Calculated properties

At the r2SCAN+rVV10 level, the reaction HfCp2Me2 → C12H15Hf* + H* (by C-H scission; HfCp2Me2 = bis(cyclopentadienyl)dimethylhafnium) on bare (111) face of platinum (1.07 nm² cell) (remark: this method missed its lab check on barriers; a lower, reacted state exists; its electronic state is in doubt) shows an activation barrier (from the adsorbed state) of 0.22 eV.
According to rev-vdW-DF2//r2SCAN+rVV10, the reaction O-H* + HfCl4 → O-HfCl3* + HCl on Mo native oxide, modeled as a-MoO3 with 4.1 OH/nm² (1.46 nm² cell) (remark: r2SCAN+rVV10 missed its lab check on barriers; one patch of a glass that a learned potential made) has an activation barrier (from the adsorbed state) of 0.36 eV and a transition-state energy (relative to the separated reactants) of -0.49 eV.
At the optB88-vdW//r2SCAN+rVV10 level, the reaction O-H* + Mo(NtBu)2(NMe2)2 → O-Mo(NtBu)(NHtBu)(NMe2)2* (Mo(NtBu)2(NMe2)2 = bis(tert-butylimido)bis(dimethylamido)molybdenum) on Cu2O(100) with 5.6×10¹⁴ cm⁻² bridging OH (copper native oxide model) (1.43 nm² cell) (remark: r2SCAN+rVV10 missed its lab check on barriers; a higher saddle may lie on the way; an unconfirmed saddle) shows an activation barrier (from the adsorbed state) of 0.82 eV and a transition-state energy (relative to the separated reactants) of -0.57 eV.
According to RPBE//r2SCAN+rVV10, the reaction O-H* + HfCp(NMe2)3 → O-Hf(NMe2)3* + CpH (first ligand exchange) on α-cristobalite SiO2(101) with 4.9 single Si-OH groups per nm² (1.63 nm² cell) (remark: r2SCAN+rVV10 missed its lab check on barriers; a higher saddle may lie on the way) has an activation barrier (from the adsorbed state) of 1.16 eV and a transition-state energy (relative to the separated reactants) of 1.55 eV.
At the r2SCAN+rVV10 level, the reaction SiH3Me → SiH2Me* + H* (SiH3Me = methylsilane) on Si0.5Ge0.5(100)-(2×1), with one Cl on each dimer atom (1.22 nm² cell) (remark: this method missed its lab check on barriers; one random arrangement of the alloy) shows an activation barrier (from the adsorbed state) of 1.78 eV and a transition-state energy (relative to the separated reactants) of 1.58 eV.
According to rev-vdW-DF2//r2SCAN+rVV10, the reaction PH3(g) → PH2* + H* (dissociative adsorption) at the two atoms of one dimer (bare Si and bare Si) on clean Si(001)-(2×1) with one Sb atom in the nearest equivalent top-layer site not bonded to the reaction site (2.36 nm² cell) (remark: r2SCAN+rVV10 missed its lab check on barriers; the adsorbed state is at another site) has an activation barrier (from the adsorbed state) of 0.71 eV.
At the HSE06-D3(BJ)//r2SCAN+rVV10 level, the reaction As (second layer) + Si (top layer) → As (top layer) + Si (second layer) (direct exchange between the top two layers; the two bonded atoms swap places directly, with no adatom or vacancy to help) on clean strained Si(001)-(2×1), ε∥ = −1.5% (2.29 nm² cell) (remark: not checked against measurements; its electronic state is in doubt) shows an activation barrier of 1.35 eV and a reverse barrier of 2.33 eV.
According to HSE06-D3(BJ)//r2SCAN+rVV10, the etch step (*Si)(*SiH)2SiH + HF(g) + H2O(g) → (*Si)(*SiH)SiHF + *SiH2 + H2O(g) (HF breaking the Si-Si chain bond, with H2O as the proton's relay) on H-terminated Si(110) (one H per surface Si atom) (1.25 nm² cell) (remark: r2SCAN+rVV10 missed its lab check on barriers; a lower path may exist) has an activation barrier (from the adsorbed state) of 2.22 eV, a transition-state energy (relative to the separated reactants) of 1.57 eV and a reverse barrier (from the adsorbed products) of 1.82 eV.
According to optB88-vdW//r2SCAN+rVV10, the reaction benzotriazole → C6H4N3* + H* (by N-H scission) on bare (111) face of copper (0.88 nm² cell) (remark: r2SCAN+rVV10 missed its lab check on barriers) has an activation barrier (from the adsorbed state) of 0.85 eV and a transition-state energy (relative to the separated reactants) of -0.03 eV.
According to r2SCAN+rVV10, the reaction MoCl5 → MoCl5* (between the inhibitors) at a full inhibitor layer of acetic acid (bound by AcOH → C2H3O2* + ½ H2; 6.8 per nm²), less one molecule per cell, on bare Co(0001) (1.47 nm² cell) (remark: not checked against measurements; the adsorbed precursor is ionized, so this holds only at about one per cell; the inhibitors move aside, over an unknown barrier; the top may be a constrained point on the way into the layer) has an activation barrier (from the adsorbed state) of 0.24 eV.
At the r2SCAN+rVV10 level, the reaction O-H* + Ru(dmbd)(CO)3 → O-Ru(CO)3(dmbd·H)* (Ru(dmbd)(CO)3 = tricarbonyl(2,3-dimethylbutadiene)ruthenium) on amorphous Al2O3 with 7.2 OH per nm² (1.11 nm² cell) (remark: this method missed its lab check on barriers; a lower path may exist; one patch of a glass that a learned potential made; the slab has a lower form) shows an activation barrier (from the adsorbed state) of 1.23 eV and a transition-state energy (relative to the separated reactants) of 0.25 eV.
At the r2SCAN on r2SCAN+rVV10 geometries level, the reaction Si-H + H2O → Si-OH + H2 of one molecule with one Si-H bond in hydrogenated amorphous Si network (H12Si108) in which 10% of the atoms are H (at the bond with the lowest transition state found) (remark: barely checked against measurements; a learned potential made the glass; probably about 0.2 eV too low, to judge by coupled cluster on molecules) shows an activation barrier (from the molecule's lowest state beside the bond) of 1.63 eV.
At the ωB97M-V//r2SCAN+rVV10 level, the reaction H* + H* → H2(g) (recombinative desorption) at two bonded surface atoms (Al-H and N-H) on GaN (10-10) surface, otherwise clean (1.32 nm² cell) (remark: r2SCAN+rVV10 missed its lab check on barriers) shows an activation barrier of 2.12 eV and a reverse barrier (from the adsorbed products) of 0.59 eV.
According to ωB97M-V//r2SCAN+rVV10, the reaction N-GaMe2* + H → N-GaMe(CH2)* + H2 (hydrogen abstraction by a radical; following N-H* + GaMe3 → N-GaMe2* + CH4; the grafted Ga is bonded to one N and one NH2 of the surface) on GaN(10-10), with one NH2 on each top Ga and one H on each top N (0.99 nm² cell) (remark: not checked against measurements) has an activation barrier (from the adsorbed state) of 0.36 eV, a transition-state energy (relative to the separated reactants) of 0.38 eV, a reverse barrier (from the adsorbed products) of 0.54 eV and an overall barrier (largest rise from any state to a later one, desorption included) of 0.38 eV.
According to HSE06-D3(BJ)//r2SCAN+rVV10 with a ωB97M-V cluster correction, the etch step (*Ge)2(*GeH)GeH + HBr(g) → (*Ge)2(*GeH)GeBr + H2(g) (HBr replacing H) on H-terminated Ge(100)-(2×1) (one H per dimer atom) (1.28 nm² cell) (remark: r2SCAN+rVV10 missed its lab check on barriers; a lower path may exist) has an activation barrier (from the adsorbed state) of 1.23 eV, a transition-state energy (relative to the separated reactants) of 1.00 eV, a reverse barrier (from the adsorbed products) of 1.92 eV and an overall barrier (largest rise from any state to a later one, desorption included) of 1.23 eV.
At the rev-vdW-DF2//r2SCAN+rVV10 level, the etch step CCl4(g) → CCl3 (on 2 Re) + Cl (on 3 Re), where the CCl3 is held only through its Cl, with no bond from its C to the surface (CCl4 breaking its C-Cl bond) on bare Re(0001) (1.05 nm² cell) (remark: not checked against measurements) shows an activation barrier (from the adsorbed state) of 0.04 eV, a transition-state energy (relative to the separated reactants) of -1.22 eV and an overall barrier (largest rise from any state to a later one) of 0.04 eV.
According to HSE06-D3(BJ)//r2SCAN+rVV10, the reaction PH3(g) → PH2* + H* (dissociative adsorption; PH2 goes to the Al atom and H to the As atom) at two bonded surface atoms (bare Al and bare As) on adsorbate-free AlAs(110) (1.36 nm² cell) (remark: r2SCAN+rVV10 missed its lab check on barriers) has an activation barrier (from the adsorbed state) of 1.44 eV, a transition-state energy (relative to the separated reactants) of 0.29 eV and a reverse barrier of 1.09 eV.
At the rev-vdW-DF2//r2SCAN+rVV10 level, the reaction Ga (adatom) + Si (top layer) → Ga (top layer) + Si (adatom) (an adatom's exchange into the top layer) on clean strained Si(001)-(2×1), ε∥ = +3.0% (2.51 nm² cell) (remark: not checked against measurements; a bare dimer is flat rather than buckled in some state; on this stretched face a flat dimer may be lower) shows an activation barrier of 1.47 eV.
According to HSE06-D3(BJ)//r2SCAN+rVV10 with a ωB97M-V cluster correction, the reaction Ge2H6(g) → GeH3* + GeH3* (dissociative adsorption) at the two atoms of one dimer (bare Si and bare Si) on Si(001)-(2×1) with H on the surrounding sites and one C atom in the nearest non-bonded equivalent top-layer site (2.36 nm² cell) (remark: r2SCAN+rVV10 missed its lab check on barriers; a lower path may exist) has an activation barrier (from the adsorbed state) of 0.78 eV, a transition-state energy (relative to the separated reactants) of 0.21 eV and an overall barrier (largest rise from any state to a later one) of 0.78 eV.
At the RPBE//r2SCAN+rVV10 level, the etch step (*N)2(*NH)Si(CH3) + H2O(g) → (*N)2Si(CH3)(OH)···*NH2 (H2O adding across the Si-N back bond (to *NH)) on β-Si3N4(0001) with 6.0 NH2 and 6.0 NH per nm² (1.50 nm² cell) (remark: r2SCAN+rVV10 missed its lab check on barriers) shows an activation barrier (from the adsorbed state) of 2.41 eV, a transition-state energy (relative to the separated reactants) of 2.34 eV and a reverse barrier of 0.46 eV.
According to rev-vdW-DF2//r2SCAN+rVV10, the reaction SiH4(g) + H* → SiH3* + H2(g) (exchange with a surface group; the molecule's Si atom gives one of its own H atoms to the leaving group, and takes the surface's) at a surface Si atom on H-passivated Si(001)-(2×1) with one P atom immediately below the reaction site (2.36 nm² cell) (remark: not checked against measurements) has an activation barrier (from the adsorbed state) of 2.31 eV, a transition-state energy (relative to the separated reactants) of 2.11 eV, a reverse barrier (from the adsorbed products) of 2.34 eV and an overall barrier (largest rise from any state to a later one, desorption included) of 2.31 eV.
At the r2SCAN+rVV10 level, the reaction Si-N + H2O → Si-OH + H-N of one molecule with one Si-N bond in Si44N62H26 model of a-SiN:H with 20% hydrogen content (mean over 3 typical bonds) (remark: barely checked against measurements; the glass is a bond-switching model; probably about 0.2 eV too low, to judge by coupled cluster on molecules; many such bonds gave no path; at some sites the attacked bond doesn't fully break) shows an activation barrier (from the molecule's lowest state beside the bond) of 1.96 eV.
At the r2SCAN+rVV10 level, the reaction Si-O + NH3 → Si-NH2 + H-O of one molecule with one Si-O bond in MgSiO3 in non-crystalline form (at one 1.63 Å bond picked as typical, with the attacked Si bonded to 4 O, and the leaving O to 2 Si at an angle of 125° to the bond) (remark: barely checked against measurements; a learned potential made the glass; other bonds change too; probably about 0.2 eV too low, to judge by coupled cluster on molecules; the search is unsure in glasses with a metal; includes the molecule's move from another atom, where it may react more easily) shows an activation barrier (from the molecule's lowest state beside the bond) of 3.85 eV.
At the rev-vdW-DF2//r2SCAN+rVV10 level, the reaction [C4H9O3P]H* + Mo(NtBu)2(NMe2)2 → [C4H9O3P]Mo(NtBu)2(NMe2)* + HNMe2 (Mo(NtBu)2(NMe2)2 = bis(tert-butylimido)bis(dimethylamido)molybdenum) at a full inhibitor layer of butylphosphonic acid (bound by BuPO3H2 → PC4H10O3* + ½ H2; 5.6 per nm²) on bare TiN(100) surface (1.78 nm² cell) (remark: not checked against measurements; from a constrained structure, not a true saddle; its electronic state is in doubt) shows an activation barrier (from the adsorbed state) of 9.59 eV.